Computed values

amorphous InGaZnO4 with a low mass density of 5.53 g cm⁻³, O atom (neighbours Ga at 1.86 Å (which has 4 O), Zn at 1.94 Å (4 O), Zn at 2.06 Å (4 O), Zn at 2.09 Å (5 O); 2.32 Å from the defect) at an O vacancy (charge +2; the missing O was bonded to 1 In and 3 Zn; nearest metals Zn at 2.1 Å, In at 2.2 Å, Zn at 2.7 Å, Zn at 2.8 Å and Ga at 3.3 Å), 1 eV line broadening, absolute energy scale set by the measured peak of ZnO
functional: LAK with a full core hole on r2SCAN geometries
remark: such values missed their lab check; a learned potential made the glass
onset of the O K-edge absorption (where the cross-section reaches 0.25 Mb): 532.34 eV
centroid of the O K-edge absorption (over 528 to 548 eV): 538.74 eV
peak energy of the O K-edge absorption (1st of 2 peaks): 534.6 eV
peak energy of the O K-edge absorption (2nd of 2 peaks): 542.6 eV